Task: estimate the RPBE//r²SCAN+rVV10 result for the reaction 1/2 H2(g) → H(surface) on H-adsorbed InP(110) (θ = 16.3 H/nm², initially adsorbate-free surface) (surface unit cell of 1.47 nm²) (remark: r2SCAN+rVV10 missed its lab check on metals; a rebuilt layer, which a real surface needn't reach).
Answer: average ΔE of reaction over the coverage range from zero to the present coverage 0.08 eV and average reaction energy from 12.2 per nm² to this coverage 0.12 eV

Q: What does HSE06 give for Cu_i in zinc blende boron arsenide (chemical potentials referenced to the elemental phases) (remark: a lower state may be missing; not checked against measurements)?
A: The formation energy (EF = Eg/2) is 3.44 eV, the defect charge state q (EF at midgap) is 1 e and the E_f(q = +1, EF = E_VBM) is 2.52 eV.

Task: estimate the ωB97M-V//r²SCAN+rVV10 result for the etch reaction ZnF2(s) + 2 H2(g) → ZnH2(g) + 2 HF(g) of bulk crystalline ZnF2 (space group P42/mnm) (remark: only r2SCAN+rVV10 has a lab check's verdict).
Answer: overall reaction energy, normalized per atom removed 3.58 eV

Task: estimate the HSE06 result for Ga on Al's site in wurtzite AlN (space group P63mc) (neutral).
Answer: separation between the gallium atom and each of its 3 nearest nitrogen atoms 1.93 Å, radial force constant kr between Ga and each of its 3 nearest N neighbours 8.5 eV/Å², Ga–N distance (4th nearest N atom) 1.95 Å and Ga–N stretching force constant for the 4th nearest N atom 7.6 eV/Å²

Q: What does LAK + Landauer transport give for the Σ7(321)[-111] symmetric tilt GB of CsCl-type NiAl with Al replacing Ni (boundary loaded with 3.26 solute atoms per nm²) (remark: the same calculation in r2SCAN missed its lab check on pure metals' clean boundaries; the solute changed the boundary's structure; may not be converged)?
A: The increase in resistance-area product over the clean boundary is -0.010 fΩ m², the specific resistance is 0.780 fΩ m², the average probability of electron reflection is 44.9 % and the Landauer G/A is 0.5752 ×10¹⁵ S/m².

Task: estimate the HSE06 result for wurtzite-structure AlN with an overall cation-site Sc fraction of 50% and the dopants placed only in every other basal plane (fully relaxed Al24Sc24N48 supercell) (remark: the same calculation in r2SCAN+rVV10 missed its lab check; functionals disagree widely).
Answer: electromechanical coupling coefficient k_t² 15.2 %

Q: What does a collision-limit estimate on PBE0-D3(BJ) give for the gas-phase reaction Ag(hfac)(PF3) → Ag(hfac) + PF3 (hfac: hexafluoroacetylacetonato) (remark: not checked against measurements)?
A: The log10 k∞ (s⁻¹), upper bound, 200 °C is 6.3, the log10 k∞ (s⁻¹), upper bound, 300 °C is 8.4 and the log10 k∞ (s⁻¹), upper bound, 400 °C is 9.8.

Q: What does HSE06 ΔSCF give for an O atom (bonded to 2 Si at 1.62 to 1.64 Å with an angle of 130°; 2.6 Å from the defect's centre; 0.2 Å into the Si from the interface) at interstitial H (charge 0; spin moment 1 μB; 1.9 Å into the Si from the interface) in a stack of SiO2 on (001) silicon (model 2) (remark: atoms' shifts narrowly missed their lab check; one small model of the interface; the mean of any spin-split line; includes this model's interface dipole)?
A: The O 1s chemical shift from the average binding energy in the bulk-like region of the amorphous SiO2 in the absence of the defect is -1.40 eV.

Q: What does optB88-vdW//r²SCAN+rVV10 give for the reaction HfCl4 → HfCl3* + Cl* at a full inhibitor layer of butyl(dimethylamino)dimethylsilane (bound by SiMe2(nBu)(NMe2) → SiC8H20N* + ½ H2; 1.3 per nm²), less one molecule per cell, on bare (111) face of copper (1.48 nm² surface unit cell) (remark: not checked against measurements)?
A: The ΔETS (vs. separated reactants) is -1.06 eV, the Ea from the adsorbed state is 0.12 eV, the ΔETS, inhibited minus uninhibited surface, each at its best site is -0.35 eV and the reaction energy to the adsorbed products, relative to the separated reactants is -1.12 eV.

Q: What does PBE0-D3(BJ) on r²SCAN+rVV10 geometries give for the reaction Si-N + H2 → Si-H + H-N of one molecule with one Si-N bond in Si52N56H16 model of Si-rich a-SiN:H with 13% hydrogen content (at one reaction site screened for a low transition-state energy, with a 1.79 Å bond, first shell of attacked Si: 2 N and 2 Si, of leaving N: 3 Si at 112° and 115° from that bond) (remark: barely checked against measurements; the glass is a bond-switching model; probably about 0.2 eV too low, to judge by coupled cluster on molecules; the attacked bond doesn't fully break)?
A: The energy of the activated complex relative to the free gas and the bare glass is 1.19 eV and the ΔE‡ relative to the molecule's lowest minimum beside the bond is 1.07 eV.

Task: estimate the LDA result for wurtzite GaN with Sc on 16.7% of the cation sites ((0001) film at +3% biaxial strain, one quasi-random Ga40Sc8N48 cell, single domain) (remark: not checked against measurements).
Answer: stiffness tensor element c11 282 GPa, stiffness tensor element c12 109 GPa, stiffness tensor element c13 106 GPa, stiffness tensor element c33 248 GPa and stiffness tensor element c44 92 GPa

Q: What does r2SCAN give for interstitial O diffusion in iridium monosilicide (space group Pnma) (at the highest saddle for diffusion along [010], O next to 3 Si and 1 Ir, host Si displaced off the lattice sites)?
A: The lower O vibrational frequency ħω normal to the jump path in a rigid host lattice is 58 meV and the upper local-mode energy ħω_⊥ of oxygen transverse to the path (frozen host) is 86 meV.

Task: estimate the r2SCAN result for O_N in β-silicon nitride (N site with Si coordination number 3 and average bond distance 1.74 Å, supercell moment 1 μB for charge -2, 0 μB for charge -3, metastable atomic arrangement for charge -3) (remark: it has rearranged away from the named sites; one charge is never the lowest (negative U); this method missed its lab check).
Answer: charge-state transition level (2−/3−) referenced to the VBM 4.41 eV and charge-state transition level (2−/3−) under the CBM 0.58 eV

Task: estimate the r²SCAN with semicore states result for an O atom (bonded to 3 In and 1 Ga at 1.88 to 2.33 Å) in amorphous indium-gallium oxide (1:1 In:Ga) (melt-quench model no. 1, without defects) (remark: such values missed their lab check; a learned potential made the glass).
Answer: C_Q(¹⁷O) -2.34 MHz

Q: What does transition-state theory with Eckart tunneling on CCSD(T)//ωB97X-D3(BJ) give for the gas-phase reaction CH3CH2OH + SiH(NH2)3 → H2 + Si(NH2)3(OCH2CH3) (second reactant: a molecular model of a hydride on nitride; surface modeled: silicon nitride) (remark: not checked against measurements)?
A: The base-10 logarithm of the limiting high-pressure rate constant k∞ in cm³ molecule⁻¹ s⁻¹ at 100 °C is -30.5, the base-10 logarithm of the limiting high-pressure rate constant k∞ in cm³ molecule⁻¹ s⁻¹ at 200 °C is -27.3, the base-10 logarithm of the limiting high-pressure rate constant k∞ in cm³ molecule⁻¹ s⁻¹ at 300 °C is -25.2 and the base-10 logarithm of the limiting high-pressure rate constant k∞ in cm³ molecule⁻¹ s⁻¹ at 400 °C is -23.7.

Q: What does r²SCAN-D4//ωB97X-D3(BJ) give for the gas-phase dissociative electron attachment e⁻ + MoCpH(CO)2 → MoH(CO)2 + Cp⁻ (remark: not checked against measurements; a ground state's spin is unsure)?
A: The reaction threshold energy from thermochemistry at 0 K is 2.40 eV.

Q: What does B2GP-PLYP-D3(BJ)//ωB97X-D3(BJ) give for gaseous Fe(C4H6) (name: (butadiene)iron) (remark: not checked against measurements; a ground state's spin is unsure)?
A: The EA_ad is 0.43 eV and the vertical detachment energy (VDE) of the anion is 0.43 eV.

Task: estimate the PBE0-D3(BJ) on r²SCAN+rVV10 geometries result for the reaction B-C + NH3 → B-NH2 + H-C of one molecule with one B-C bond in SiBCN glass (H atomic fraction 8%, model stoichiometry Si28B24N54C8H10) (one representative bond, d(B–C) = 1.55 Å, attacked B bound to 2 N + 1 C, leaving C to 2 B + 2 Si, angles to the bond at C = 99°, 111°, 118°) (remark: the glass is a bond-switching model; this glass's gap and easiest reactions may be those of defects).
Answer: calculated zone-center band gap of the bare supercell before adding the molecule 4.09 eV, calculated supercell band gap at Γ with the unreacted molecule nearby 4.00 eV, calculated Γ-point band gap of the cell at the transition state 4.07 eV and calculated Γ-point band gap of the product supercell 4.08 eV

Task: estimate the LDA result for monoclinic HfO2 of space group P21/c doped with Al (3.12% of cation sites) and Gd (3.12% of cation sites), compensated by vacancies on 1.56% of O sites (fully relaxed Hf30AlGdO63 supercell, one special quasi-random structure) (remark: not checked against measurements).
Answer: energy relative to the polar orthorhombic Pca2_1 phase -48.7 meV per formula unit

Q: What does PBEsol + Boltzmann transport with a constant mean free path give for TiCuSi (titanium copper silicide) (space group Pnma) (r2SCAN cell and atomic positions, with c > a > b) (remark: the same calculation in r2SCAN missed its lab check)?
A: The normal Hall coefficient at 295 K (low field along a, negative for n-type conduction) is 2.24 ×10⁻¹⁰ m³/C, the ordinary Hall coefficient R0 at 295 K in a weak field parallel to b (negative for electron-like carriers) is 5.64 ×10⁻¹⁰ m³/C, the low-field ordinary RH (295 K, H ∥ c) is 0.875 ×10⁻¹⁰ m³/C and the low-field ordinary Hall constant at 295 K, averaged over field directions (positive if hole-like) is 2.92 ×10⁻¹⁰ m³/C.

Q: What does transition-state theory on optB88-vdW//r²SCAN+rVV10 give for the reaction O-H* + TiCl4 → O-TiCl3* + HCl at a full inhibitor layer of acetic acid (bound by AcOH + OH* → C2H3O2* + H2O; 3.4 per nm²) on amorphous SiO2 with 4.1 OH per 100 Å² of surface (10 Pa gas pressure, 1.45 nm² cell) (remark: not checked against measurements; one patch of a glass that a learned potential made; the slab has a lower form; with estimated vibrations)?
A: The log10 of the net rate per site in s⁻¹ at 150 °C, for this reaction in the absence of competing ones is -6.7, the log10 of the net rate per site in s⁻¹ at 250 °C, for this reaction in the absence of competing ones is -5.5 and the log10 of the net rate per site in s⁻¹ at 350 °C, for this reaction in the absence of competing ones is -4.7.

Q: What does LAK on r²SCAN geometries give for an O atom (bonded to 2 Ga and 1 Zn at 1.83 to 2.02 Å) in a-InGaZnO4 (cooling rate 270 K/ps) (melt-quench model no. 7, without defects) (remark: such values missed their lab check; a learned potential made the glass)?
A: The C_Q(¹⁷O) is 4.38 MHz.

Task: estimate the r2SCAN result for V_O containing one H in amorphous In_4Ga_1Zn_1O_x (In–H–In bridge in charge state -1, bonds of 1.85 and 1.97 Å, min. H···O separation 2.46 Å) (remark: a learned potential made the glass; this method's wavenumbers just missed their lab check).
Answer: highest harmonic wavenumber of H 1529 1/cm and Bader charge of H -0.46 e

Task: estimate the ωB97X-D3(BJ) result for gaseous Hf(NEt2)⁺ (singlet, cation of: (diethylamido)hafnium).
Answer: Hf–N interatomic distance 1.903 Å

Q: What does r2SCAN give for wurtzite Ga0.75Sc0.25N with Al on 8.33% of the cation sites (stress-free, one quasi-random Ga32Sc12Al4N48 cell, single domain) (remark: the same calculation in r2SCAN+rVV10 missed its lab check)?
A: The d33 piezoelectric coefficient is 8.7 pm/V, the d31 piezoelectric coefficient is -3.5 pm/V, the d15 piezoelectric coefficient is -3.0 pm/V and the effective piezoelectric coefficient d33,f of a clamped film along c is 5.66 pm/V.

Task: estimate the r2SCAN result for Lu2Ni12P7 (lutetium nickel phosphide) (space group P-6).
Answer: a 8.952 Å and lattice parameter c 3.624 Å

Q: What does transition-state theory on CCSD(T)//PBE0-D3(BJ) give for the gas-phase reaction HfI4 + NH3 → HfI3(NH2) + HI (remark: not checked against measurements; the barrier from the reactants' complex may be much higher)?
A: The base-10 logarithm of the per-molecule reaction rate in s⁻¹ at 200 °C and p(co-reactant) = 100 Pa is -5.0, the base-10 logarithm of the per-molecule reaction rate in s⁻¹ at 300 °C and p(co-reactant) = 100 Pa is -3.5 and the base-10 logarithm of the per-molecule reaction rate in s⁻¹ at 400 °C and p(co-reactant) = 100 Pa is -2.4.

Q: What does r²SCAN+rVV10 with HSE06 band edges give for Zn_i in gallium antimonide-I (remark: an unsure finite-size correction; a lower state may be missing)?
A: The zero-phonon line for electron capture in charge state +2 is 0.68 eV, the Franck–Condon shift for electron capture at charge +2 is 0.62 eV, the mean energy of the phonons coupled to electron capture by a center of charge +2 is 7 meV, the lower limit on the Huang–Rhys factor for electron capture by a center of charge +2 is 88.2 and the classical nonradiative multiphonon (NMP) barrier for electron capture in charge state +2 is 0.00 eV.

Task: estimate the ωB97M-V//ωB97X-D3(BJ) result for gaseous Ru(NMe2)2⁻ (quartet, anion of: bis(dimethylamido)ruthenium) (remark: a ground state's spin is unsure).
Answer: electronic energy difference E(doublet) − E(quartet) 0.07 eV

Q: What does r2SCAN give for a-HfO2/a-SiO2 interface with a nearby oxygen vacancy (2.0 Å into the amorphous HfO2 from interface 1, total charge 0, reaction: among the atoms of the O vacancy + H2, a step that breaks Hf-H, Hf-O, Hf-H, Hf-O, Hf-O and Hf-H and forms Hf-O, Hf-H, Hf-O, Hf-O, Hf-O, Hf-O, Hf-H, Hf-H and O-Si) (remark: one path at one site in one model; a more direct path may be much lower; may include a change elsewhere in the stack; the start was held apart, and is no minimum; a doubtful saddle; no saddle lies above both ends; the start differs between HSE06 and r2SCAN; only H's modes are counted; not checked against measurements)?
A: The forward-barrier shift from zero-point motion with hydrogen is 0.000 eV, the zero-point correction to the forward migration or reaction barrier for ²H is 0.000 eV, the ZPE correction to the reverse activation energy (H) is -0.079 eV, the zero-point shift of the backward barrier, ²H is -0.056 eV, the ΔE_ZPE (reaction, H) is 0.079 eV and the difference in zero-point energy between products and reactants, with deuterium is 0.056 eV.

Q: What does transition-state theory on optB88-vdW//r²SCAN+rVV10 give for MoO2Cl2 adsorbed on a full inhibitor layer of bis(dimethylamino)dimethylsilane (bound by SiMe2(NMe2)2 + 2 H* → SiC4H13N* + C2H7N; 2.0 per nm²) on amorphous WO3 with 4.1 OH per nm² (a model of tungsten's native oxide) (1.46 nm² cell) (remark: not checked against measurements; one patch of a glass that a learned potential made; other bonds change too; with estimated vibrations)?
A: The activation energy of non-dissociative desorption at 400 °C (Arrhenius) is 0.89 eV, the decadic logarithm of the molecular desorption rate constant in s⁻¹ at 250 °C is 9.1, the decadic logarithm of the molecular desorption rate constant in s⁻¹ at 400 °C is 11.0 and the decadic logarithm of the molecular desorption rate constant in s⁻¹ at 550 °C is 12.2.

Q: What does RPBE//rev-vdW-DF2 give for the CCHCHCHC* + O* → CCHCHCC* + OH* step on the (211) surface of Ir (remark: not checked against measurements)?
A: The ΔE_rxn (species adsorbed separately) is 0.16 eV.